bare W(110) versus amorphous HfO2 with 6.7 OH per nm², initial uptake of tetrakis(dimethylamido)hafnium after the inhibitor pyrrole (100 Pa; a full layer wherever it stays), precursor at 10 Pa by transition-state theory on optB88-vdW//r²SCAN+rVV10 (no better than guessing on published processes) (remark: r2SCAN+rVV10 missed its lab check on sticking probabilities; first steps on ideal surfaces, not a film's selectivity; one patch of a glass that a learned potential made; this approach missed its lab check on selectivity; uptake on HfO2 is rough; uptake on W(110) is rough) -> base-10 logarithm of the uptake rate on W(110) relative to HfO$_2$ at 150 °C -13.2